First-principles data

CdHg4SeS4 (P1) was studied in Stillinger-Weber (force field), where its vt (polycrystal) equals 1.883 km/s and its Debye temperature from elastic constants equals 213.0 K. NiFeCaAs2 (I-4m2, No. 119) was studied in DFT-PBEsol (remark: not the ground state), where its vt (polycrystal) equals 2.845 km/s and its Debye temperature from elastic constants equals 373.0 K. Within DFT-PBEsol, LuYLa2O6 (R3, No. 146) is found to have a vt (polycrystal) of 2.652 km/s, a Debye temperature from elastic constants of 355.7 K and a harmonic average of the effective mass of holes over crystal directions of 1.542 mₑ. CsRbIn2As2O (Cm) was studied in MACE-MPA-0 (machine-learned potential), where its vt (polycrystal) equals 1.649 km/s and its Debye temperature from elastic constants equals 176.3 K. Ca2Cs2H2Cl3F (Fmmm, No. 69) was studied in DFT-PBEsol, where its vt (polycrystal) equals 2.370 km/s and its Debye temperature from elastic constants equals 269.2 K. Sr2In3GaO8 (R-3m) was studied in MACE-MPA-0 (machine-learned potential), where its vt (polycrystal) equals 2.380 km/s and its Debye temperature from elastic constants equals 323.4 K. Within DFT-r2SCAN, ordered Zr0.5Ti1.5TaGe2 (Amm2, No. 38) is found to have a vt (polycrystal) of 3.281 km/s and a Debye temperature from elastic constants of 424.8 K. Within MACE-MPA-0+D3(BJ) (machine-learned potential), Cd2Zn6SeSTe6 (Cm) is found to have a vt (polycrystal) of 1.832 km/s and a Debye temperature from elastic constants of 201.3 K. PtPd5FeCr (Amm2, No. 38) was studied in MACE-MPA-0 (machine-learned potential), where its vt (polycrystal) equals 2.620 km/s and its Debye temperature from elastic constants equals 353.5 K. Mn3V6TiZr2 (Immm, No. 71) was studied in DFT-r2SCAN, where its vt (polycrystal) equals 2.501 km/s and its Debye temperature from elastic constants equals 347.5 K. Within SevenNet-l3i5 (machine-learned potential), SnTaSc2Ba4O12 (I4/mmm, No. 139) is found to have a vt (polycrystal) of 3.396 km/s and a Debye temperature from elastic constants of 459.7 K. Within PET-OMat-S (machine-learned potential), AgNiCo3Nb (R3m, No. 160) is found to have a vt (polycrystal) of 2.902 km/s and a Debye temperature from elastic constants of 412.8 K.